The (010) facet of monoclinic cesium indium arsenide (Cs6InAs3) in P21/m, No. 11 (12.9 Å film) was studied in HSE06@PBE, where its calculated energy gap equals 0.73 eV. Within DFT (PBE), the body-centered tetragonal indium metal (110) surface (19.5 Å film) is found to have a calculated energy gap of 0.00 eV. Experiment gives bulk In (I4/mmm) a band gap of 0 eV (a metal, no gap). The (010) facet of orthorhombic gadolinium scandium silicide (GdScSi2) in Amm2, No. 38 (12.5 Å film) was studied in DFT (PBE), where its calculated energy gap equals 0.00 eV. Within r2SCAN+rVV10, orthorhombic tantalum vanadium nitride (TaVN2) in Imm2, No. 44 is found to have a calculated energy gap of 0.00 eV. A 2D sheet of rhombohedral AsSbSe2Te in R3m, No. 160 (3 layers) was studied in DFT-LDA (remark: doubtful), where its calculated energy gap equals 0.26 eV. monoclinic lead tin oxide (PbSn2O3) in P21/m, No. 11 was studied in HSE06@PBE, where its calculated energy gap equals 0.72 eV. Within DFT-LDA, the (100) facet of tetragonal CoAuPb4 intermetallic in I422, No. 97 (10.3 Å film) is found to have a calculated energy gap of 0.00 eV. A 2D sheet of ordered In0.75Ga0.25S was studied in hybrid DFT (HSE06), where its calculated energy gap equals 2.89 eV.